Calculated properties

formula, space group, system, method, remark, result
collinsite (Ca2Mg(PO4)2·2H2O), -, antisite magnesium on the calcium sublattice, r2SCAN with HSE06 band edges, further charges may be stable, (2−/0) thermodynamic transition level below the conduction band edge 0.18 eV
chalcopyrite copper aluminum telluride, -, "neutral aluminum vacancy, Al-rich chemical potentials", r2SCAN+rVV10, -, unrelaxed E_form 2.85 eV
PtNiCo, I4mm, -, r²SCAN, -, principal component of the electric field gradient at the platinum site 12.6 ×10²¹ V/m²; EFG asymmetry parameter η at the Pt site 0.00
WCoLa3O6S3, P63/m, "niobium atom occupying a tungsten lattice site, optimal growth conditions for forming the defect", r2SCAN with HSE06 band edges, further charges may be stable, defect formation energy E^f for a mid-gap Fermi level -0.17 eV
MnAl2O4, Imma, -, r2SCAN + SOC, -, MAE density 0.046 MJ/m³; MCA energy 0.020 meV per magnetic atom
"GaP0.375Sb0.625–In0.6875Ga0.3125P heterointerface, strained to GaAs (001)", -, -, HSE06 + SOC, the electron barrier from the first layer into the second and hole barrier from the first layer into the second missed their lab checks, ΔEc (In0.6875Ga0.3125P relative to GaP0.375Sb0.625) -0.211 eV
Pt6Ni5Ti, C2/m, -, r2SCAN + SOC, -, μ_orb of Ti (spins ∥ [−0.07 0 1]) -0.019 μB; m_orb(Ti) for M ∥ b -0.023 μB
amorphous TeO2, -, "interstitial C, mean over sites", HSE06, this method missed its lab check; a learned potential made the glass; only 3 of 6 sites gave a value, ε_vert(+3→+2) − E_VBM 2.28 eV; vertical (Franck–Condon) +3 → +2 transition level below the CBM 1.63 eV
Zn3Co13, Amm2, -, r2SCAN + SOC, -, MAE density 0.43 MJ/m³; MCA energy 0.037 meV per magnetic atom; anisotropy field Ba 0.68 T; hardness parameter κ 0.47; upper limit of the energy product 483 kJ/m³
Ti2Ba5N6, P-1, holes, r2SCAN + SOC, -, peak thermoelectric power factor per relaxation time at 600 K 13 ×10¹⁰ W/(m K² s); peak thermoelectric power factor per relaxation time at 900 K 13 ×10¹⁰ W/(m K² s)
CrMnNi2, I-4m2, -, r2SCAN + SOC, -, MAE density 0.14 MJ/m³; MCA energy 0.021 meV per magnetic atom; anisotropy field Ba 1.4 T; hardness parameter κ 1.65; upper limit of the energy product 13 kJ/m³
MgCuYSe3, P21/m, -, r²SCAN, -, hole-polaron mass m_pol 1.6 m_0